Nb2WSiGe5 (space group C2) by DFT-PBEsol => enthalpy of formation -0.3 eV per atom
In2Al3AsBi4 (space group R3m) by PBEsol+D3(BJ) => enthalpy of formation 0.1 eV per atom